DFT results

The reaction O-GaEt2* + H2O2 → O-GaEt(OEt)* + H2O (oxidant's insertion; following O-H* + GaEt3 → O-GaEt2* + C2H6; the grafted Ga is bonded to one O and one OH of the surface) on (101) surface of α-cristobalite SiO$_{2}$ with 4.9 Q³ silanols per nm² (1.63 nm² cell) was studied in r2SCAN+rVV10 (remark: the saddle covers only a later part of the step), where its TS bond length of the new Ga-O bond equals 1.92 Å, its TS bond length of the new C-O bond equals 1.43 Å, its TS bond length of the new H-O bond equals 1.15 Å, its TS bond length of the scissile Ga-C bond equals 2.97 Å, its O-O distance at the transition state (a bond that the reaction breaks) equals 2.33 Å and its TS bond length of the scissile O-H bond equals 1.31 Å.
Within r2SCAN on r2SCAN+rVV10 geometries, a C atom (bonded to H, 2 C and Ru; one of 4 alike) of intact adsorbed (benzene)(1,3-cyclohexadiene)ruthenium on bare, unpassivated (110) RuAl (coverage 1.00 per nm²) (remark: partly dissociated, with a bond stretched by over 18%; at best metastable, as a reacted form is lower) is found to have a Bader atomic charge q(C) in the electronic ground state of -0.21 e and a range of initial-state C 1s core-level shifts among like atoms (max − min) of 0.45 eV.